Simulation summary

Formula, Symmetry, System, Theory, Remark, Result
the reaction SiH3CH3* → SiH2CH3* + H* on Si-terminated Mo3Si(110) precovered with 8.9 Si per nm², -, 1.35 nm² cell, harmonic transition-state theory on RPBE//rev-vdW-DF2, "the barrier may be too low, as DFT didn't follow the whole path", "log10 of the backward rate constant in s⁻¹ (300 °C, per site at unit coverages) -0.1; log10 of the reaction probability per collision from the gas (300 °C) -9.7"
an As vacancy near the interface of pseudomorphic Al0.25Ga0.75As on GaAs(001), -, "2.1 Å into the Al0.25Ga0.75As from interface 1, at a site bonded to 1 Al + 3 Ga", HSE, one site in one model; not converged with the cell's size; this method missed its lab check, effective correlation energy U (charge 0) -0.05 eV; effective correlation energy U (charge -1) 0.52 eV; effective correlation energy U (charge -2) -0.07 eV
additional platinum atom in the amorphous Al2O3 matrix, -, "+1 charge state, Fermi level at the middle of the gap, averaged over supercells using the most stable site in each", r2SCAN+rVV10 on r2SCAN geometries, not checked against measurements; a learned potential made the glass, solution energy (against bulk Pt) 3.38 eV; solution energy (against a free Pt atom) -2.73 eV
amorphous gallium zinc oxide with an atomic Ga:Zn ratio of 1:2, -, "Zn atom (bonded to 4 O; 3.02 Å from the defect) at interstitial H (charge +1; as a hydroxyl; nearest metals Ga at 2.4 Å, Zn at 2.4 Å, Zn at 2.5 Å, Zn at 2.9 Å and Zn at 3.0 Å)", r²SCAN, such values missed their lab check; a learned potential made the glass; includes a lasting rearrangement of the glass, quadrupole coupling C_Q of ⁶⁷Zn 29.7 MHz; field-gradient asymmetry η 0.45
bare Pd(111) surface, -, "Cl atom (in Cl4Mo; bonded to Mo, and to Pd of the surface; one of 4 alike) of the adsorbed product of the step MoCl5 → MoCl4* + Cl*, adsorbate coverage of 0.95 per nm²", r2SCAN ΔSCF on r2SCAN+rVV10 geometries, "its lab check passed, but had no case like this; may be in another magnetic state; the product may have lower forms; may include a change of magnetic state", "core-level Cl 2p3/2 binding energy (from the Fermi level, calibrated to one measured line) 197.70 eV"
Cu, Fm-3m, "Ta-S pair (Ta on Cu's site and S on Cu's site), 108-site supercell, 4.56 Å apart, on lattice sites 4.37 Å apart, sharing 2 host neighbours", PBEsol on rescaled r2SCAN geometries, "the same calculation in r2SCAN missed its lab check on indium's pairs in Cu and Ag; the interaction reaches far, so further shells and periodic images may matter", binding energy (positive if they attract) 0.060 eV
"(Mg, Zr) co-doped layered hexagonal GaN with 16.7% Mg and 16.7% Zr on the cation sites, layers held flat", -, "in-plane lattice fixed to that of wurtzite (0001) at +2% biaxial strain, one Ga32Mg8Zr8N48 special quasirandom structure", LDA, not checked against measurements, energy relative to the wurtzite film 229.1 meV per formula unit
LiF (100), -, "reaction Li* + F* + 2 NMe3(g) → Li vacancy + LiF(NMe3)2(g) at a top Li atom (originally bonded to 5 F), surface unit cell of 1.18 nm²", RPBE//r2SCAN+rVV10, not checked against measurements, overall reaction energy per atom removed 2.06 eV
wurtzite ZnO, P63mc, "In on Zn's site next to N on O's site, charge +1, spin 1/2, about C1 symmetry, nucleus: Zn with 3 O at 1.96 to 1.99 Å and 1 N at 1.98 Å, 1.98 Å from the atom with the most spin", HSE, the isotropic part lacks core polarization, isotropic ⁶⁷Zn hyperfine coupling a -16.6 MHz; axial ⁶⁷Zn hyperfine coupling b (A∥ = a + 2b) -2.69 MHz
"diamond(111), with one H on each top C atom, after adsorbing 1.1 HCl per nm²", -, "reaction HCl(g) → HCl(surface, split or whole), surface unit cell of 0.88 nm²", RPBE//r2SCAN+rVV10, "r2SCAN+rVV10 missed its lab check on metals; a rebuilt layer, which a real surface needn't reach", mean reaction energy (from zero up to this coverage) 3.30 eV
"amorphous multicomponent oxide with In, Ga and Zn cations in a mole ratio of 10:1:1", -, "In atom (bonded to 6 O; 3.37 Å from the defect) at an O vacancy holding one H (charge +1; as H on metal; the missing O was bonded to 4 In; nearest metals In at 2.1 Å, In at 2.1 Å, In at 2.5 Å, In at 2.9 Å and Zn at 3.7 Å)", r²SCAN, "not checked against measurements; a learned potential made the glass; without the cell's charged background, about 0.2 eV higher per unit of positive charge; with the core hole its sign may differ", initial-state In 1s binding-energy shift (relative to its element's mean in the defect-free film) -0.33 eV; initial-state In 1s binding-energy shift (relative to the same atom without the defect) 0.04 eV
bare α-Al2O3(0001), -, "reaction SiCl3* → SiCl2* + Cl* (further dissociation; following Si2Cl6 → SiCl3* + SiCl3*; the grafted Si is bonded to one O of the surface; SiCl3 = trichlorosilyl), 1.37 nm² cell", transition-state theory on rev-vdW-DF2//r2SCAN+rVV10, not checked against measurements, "log10 of the rate constant of crossing the barrier in s⁻¹ (from the start of the path, 100 °C) 11.4; log10 of the rate constant of crossing the barrier in s⁻¹ (from the start of the path, 200 °C) 11.7; log10 of the rate constant of crossing the barrier in s⁻¹ (from the start of the path, 300 °C) 11.9; log10 of the rate constant of crossing the barrier in s⁻¹ (from the start of the path, 400 °C) 12.0"
In at the (11-21)[1-100] symmetric tilt grain boundary in hcp Ru, -, one solute atom per 0.84 nm², RPBE, the same calculation in r2SCAN missed its lab check, segregation energy from a substitutional site in bulk Ru (negative if bound) (most stable site) -0.51 eV
4H-SiC, -, "As_Si-Mg_Si pair, 4H polytype, charge -1, on the Si site with 4 C at 1.88 to 1.89 Å, atom: Mg with 4 C at 2.07 to 2.09 Å, part of the defect", HSE06 ΔSCF on r2SCAN geometries, "such values missed their lab check, which had only other elements; the frozen core may make Mg's shifts 10 to 20% too large", core-level Mg 2p binding-energy shift (relative to Mg on Si's site at charge -2) 0.42 eV
wet-etch reaction in which liquid water breaks the Ge-Ge bond of germanium modeled as a Ge(OH)2F-GeH3 cluster, -, "associative pathway in pure water, 3 extra explicit H2O", LC-ωPBE-D3(BJ)/SMD//B3LYP-D4, this method missed its lab check, "Gibbs energy of the reactant complex relative to the separated reactants (25 °C) 17.9 kJ/mol; Gibbs energy of the first transition state relative to the separated reactants (Ge-O forms and 2 H transfers, 25 °C) 61.7 kJ/mol; Gibbs energy of the first intermediate relative to the separated reactants (adduct, 25 °C) 58.1 kJ/mol; Gibbs energy of the second transition state relative to the separated reactants (Ge-Ge breaks, 25 °C) 175.2 kJ/mol; Gibbs energy of the second intermediate relative to the separated reactants (with the bond broken and a new group on the center, 25 °C) 169.0 kJ/mol"
polar orthorhombic Hf0.25Zr0.75O2 with Ge substituting for 3.12% of the cations, -, "zero pressure, single Zr24Hf7GeO64 SQS realization, uniform (no nucleation or domain walls) switching through the tetragonal phase", HSE06 on r2SCAN+rVV10 geometries, -, calculated band gap (at the transition state) 5.8 eV
ZrAl, Cmcm, "single additional Zr atom, in an Al site, the original Al pushed off it", PBEsol + dilute-defect thermodynamics, not checked against measurements; may depend on the cell's size, effective formation energy at low temperature (stoichiometric crystal) 3.38 eV
wurtzite AlN, P63mc, "Y_Al-V_N pair, charge -2, spin 1/2, about Cs symmetry, nucleus: Al with 3 N at 1.93 to 1.99 Å, 2.84 Å from the atom with the most spin, mean of 2 alike", DD-PBE0 on HSE06 geometries, the isotropic part lacks core polarization, isotropic ²⁷Al hyperfine coupling a 303 MHz; axial ²⁷Al hyperfine coupling b (A∥ = a + 2b) 16.2 MHz
"amorphous multicomponent oxide with In, Ga and Zn cations in a mole ratio of 2:1:3", -, "Zn atom (bonded to 4 O; 3.06 Å from the defect) at an O vacancy holding two H (charge 0; as two H on metals; the missing O was bonded to 1 Ga and 3 Zn; nearest metals Zn at 1.9 Å, Zn at 2.0 Å, Zn at 2.5 Å, Ga at 3.2 Å and Zn at 3.3 Å)", HSE06 on r2SCAN geometries, "such values missed their lab check; a learned potential made the glass; the sign means little, as η is near 1", quadrupole coupling C_Q of ⁶⁷Zn 12.2 MHz
anatase TiO2, I41/amd, "Al_Ti-H_i pair, charge +1, spin 1/2, about Cs symmetry, nucleus: O with 3 Ti at 1.92 to 1.99 Å, 2.73 Å from the atom with the most spin, mean of 2 alike", HSE, "a lower, rearranged state exists", principal ¹⁷O hyperfine value (smallest in size) -1.98 MHz; principal ¹⁷O hyperfine value (middle in size) -2.13 MHz; principal ¹⁷O hyperfine value (largest in size) -20.2 MHz; core-polarization part of the isotropic ¹⁷O hyperfine coupling 5.01 MHz
"amorphous multicomponent oxide with In, Ga and Zn cations in a mole ratio of 2:3:1", -, "O atom (bonded to 1 In and 2 Ga; 2.65 Å from the defect) at an O vacancy (charge +2; the missing O was bonded to 1 In, 1 Ga and 1 Zn; nearest metals Zn at 2.3 Å, In at 2.4 Å, Ga at 2.6 Å, In at 3.0 Å and In at 3.2 Å)", HSE06 on r2SCAN geometries, "such values missed their lab check; a learned potential made the glass; includes a lasting rearrangement of the glass; the sign means little, as η is near 1", quadrupole coupling C_Q of ¹⁷O 4.39 MHz
protonolysis reaction NbH2F3(g) + H2(g) → NbH3F2(g) + HF(g), -, -, ωB97M-V//ωB97X-D3(BJ), this method missed its lab check on activation energies, "activation enthalpy at 298 K (from separated reactants, singlet path) 118.4 kJ/mol"
the reaction SiH4* → SiH3* + H* on Si-terminated TaSi2(10-12) precovered with 17.7 Ta per nm², -, 1.53 nm² cell, rev-vdW-DF2, this method missed its lab check on clean surfaces' barriers; the layer has a lower arrangement that the search missed; the clean surface's value is doubtful, "energy of the transition state less that on the clean surface, both relative to the gas -1.92 eV"
W, Im-3m, "randomly placed Ge atoms on W sites, 6.0 per 100 lattice sites", GGA-PBEsol, -, shortest distance from Ge to the nearest Ge 2.81 Å; shortest distance from Ge to the nearest W 2.65 Å; shortest distance from W to the nearest W 2.65 Å
O2 adsorbed on Si/Ti-terminated C54-TiSi2(131) (axes a < b < c), -, -, r2SCAN+rVV10//rev-vdW-DF2, "the same calculation in rev-vdW-DF2 missed its lab check; some starts fell apart, so it may be short-lived", adsorption energy (negative if bound) -3.12 eV; formation energy (against H2O(g) and H2(g)) 1.85 eV
first transition state in the aqueous cleavage of the Si-O bond of Si(CF3)(OH)2-OSiH3 (a cluster model of a low-k film or a silane's monolayer) by HF with H3O⁺, -, "3 further explicit waters, etchant at 1 mol/L, its parts already together, associative path; at this point: Si-F forms and H transfer", B3LYP-D4/C-PCM, -, Si-O distance (bond to the leaving group) 1.612 Å; magnitude of the imaginary frequency 211 cm-1; Si-F distance (forming bond) 2.275 Å; angle between the forming bond and the bond to the leaving group 82 degrees
clean Si0.5Ge0.5(001)-2×1, -, "band of the Ge-H stretch of GeH3 bonded to Si (one mode per cell) at the reacting site after the step GeH4(g) → GeH3* + H* (at the two atoms of one dimer (bare Si and bare Si)), 2.5 nm² cell", r2SCAN+rVV10, not checked against measurements; the product may have lower forms, "infrared intensity (per cell, field normal to the surface) 27 km/mol"
diffusive transport of gallium in the bulk of rhodium, -, -, r²SCAN, this method missed its lab check, activation energy including any defect formation 3.37 eV
hydroxylated monoclinic ZrO2(-111) surface (4.5 bridging OH/nm²), -, "C atom (bonded to H, 2 C and Pt; one of 3 alike) of intact adsorbed Pt(MeCp)Me3, adsorbate coverage of 0.75 per nm²", PBEsol ΔSCF on r2SCAN+rVV10 geometries, not checked against measurements, "core-level C 1s binding-energy shift (relative to C bonded to H, 2 C and Pt in gaseous Pt(MeCp)Me3, a mean over 3 such atoms) -0.73 eV"
"amorphous multicomponent oxide with In, Ga and Zn cations in a mole ratio of 1:1:2", -, "In atom (with a share of the trapped electrons; neighbours O at 2.12, 2.18 and 2.50 Å; nearest metal Zn at 2.68 Å; 3.03 Å from the defect) at an O vacancy holding one H (charge -1; as H on metal; the missing O was bonded to 2 In and 2 Zn; nearest metals Zn at 1.9 Å, In at 2.1 Å, Zn at 2.7 Å, In at 3.0 Å and Ga at 3.2 Å)", LAK ΔSCF on r2SCAN geometries, "not checked against measurements; a learned potential made the glass; metals trap two of the electrons, and in HSE06 such forms are almost never as stable as charge +1; without the cell's charged background, about 0.2 eV higher per unit of positive charge", core-level In 3d binding-energy shift (relative to its element's mean in the defect-free film) 0.10 eV
"bare θ-TaN(0001), Ta-terminated", -, "etch step XeF2(g) → F (on 3 Ta) + XeF (near the surface, with no covalent bond to it) (XeF2 breaking its Xe-F bond), surface unit cell of 0.89 nm²", r2SCAN+rVV10, "not checked against measurements; its electronic state is in doubt; the surface is metastable, as it has a lower form", reaction energy (from the separated reactants to the product) -4.97 eV
amorphous indium zinc oxide with an atomic In:Zn ratio of 2:1, -, "H atom (of a hydroxyl; nearest O at 0.990 and 1.79 Å; its O has Zn at 1.98 Å (which has 4 O), Zn at 2.22 Å (5 O), In at 2.28 Å (6 O)) at interstitial H (charge -1; as a hydroxyl; nearest metals Zn at 2.1 Å, Zn at 2.4 Å, In at 2.7 Å, In at 2.8 Å and In at 2.9 Å)", LAK on r2SCAN geometries, "such values missed their lab check, which had only other elements; a learned potential made the glass; it may ionize in a larger cell; metals trap two of the electrons, and in HSE06 such forms are almost never as stable as charge +1", quadrupole coupling C_Q of ²H 0.225 MHz; field-gradient asymmetry η 0.08